DFT-PBE run on orthorhombic PdSrSb (space group Pnma, orthorhombic) finished: formation energy per atom = -0.89 eV per atom
DFT (r2SCAN) run on tetragonal Be5NiB (space group P4/mmm, tetragonal) finished: formation energy per atom = -0.16 eV per atom